Simulation summary

diamond (carbon), Pd_C defect, charge +1, spin 1/2, about C3v symmetry, nucleus: C with 3 C at 1.49 Å and 1 Pd at 1.86 Å, with the most spin; HSE06; principal ¹³C hyperfine value (smallest in size): 12.6 MHz; principal ¹³C hyperfine value (middle in size): 12.6 MHz; principal ¹³C hyperfine value (largest in size): 178 MHz; core-polarization part of the isotropic ¹³C hyperfine coupling: -67.4 MHz
3C-SiC (F-43m), Zn on Si's site, 3C polytype, charge +1, spin 3/2, about Td symmetry, nucleus: C with 3 Si at 1.87 Å and 1 Zn at 2.07 Å, with the most spin, mean of 4 alike; HSE06; principal ¹³C hyperfine value (smallest in size): -0.76 MHz; principal ¹³C hyperfine value (middle in size): -0.76 MHz; principal ¹³C hyperfine value (largest in size): 37.2 MHz; core-polarization part of the isotropic ¹³C hyperfine coupling: -16.7 MHz